Simulation summary

DFT (r2SCAN) gives RbCuMnS2 (space group I-4m2) a computed band-gap energy of 2.07 eV.